Calculated properties

α-cristobalite SiO2(101) with 4.9 single silanols per nm², reaction O-Ni(acac)* + H2 → O-NiH* + Hacac (co-reactant's ligand exchange; following O-H* + Ni(acac)2 → O-Ni(acac)* + Hacac; the grafted Ni is bonded to one O and one OH of the surface), 1.63 nm² cell / transition-state theory on rev-vdW-DF2//r2SCAN+rVV10 (remark: r2SCAN+rVV10 missed its lab check on barriers; the products lie above the transition state) / log10 r (r in s⁻¹ per free site), from the gas phase at 1 Torr and 100 °C: -14.2 / log10 r (r in s⁻¹ per free site), from the gas phase at 1 Torr and 200 °C: -10.5 / log10 r (r in s⁻¹ per free site), from the gas phase at 1 Torr and 300 °C: -8.0 / log10 r (r in s⁻¹ per free site), from the gas phase at 1 Torr and 400 °C: -6.3
H/Ge(111) at a coverage of one H on every top-layer Ge atom, etch step (*Ge)SiH2(OH) + H2O(g) → *GeH + SiH2(OH)2(g) (H2O breaking the last Si-Ge back bond), 1.25 nm² slab model / transition-state theory on HSE06-D3(BJ)//r2SCAN+rVV10 with a ωB97M-V cluster correction (remark: r2SCAN+rVV10 missed its lab check on barriers) / log₁₀ of the barrier-crossing rate (s⁻¹ per free site) from the gas phase at 25 °C and 1 Torr: -13.9 / log₁₀ of the barrier-crossing rate (s⁻¹ per free site) from the gas phase at 250 °C and 1 Torr: -7.0 / log₁₀ of the barrier-crossing rate (s⁻¹ per free site) from the gas phase at 600 °C and 1 Torr: -3.2 / decadic logarithm of the barrier-crossing rate constant in s⁻¹ from the adsorbed state at 25 °C: -9.5 / decadic logarithm of the barrier-crossing rate constant in s⁻¹ from the adsorbed state at 250 °C: -0.7 / decadic logarithm of the barrier-crossing rate constant in s⁻¹ from the adsorbed state at 600 °C: 4.0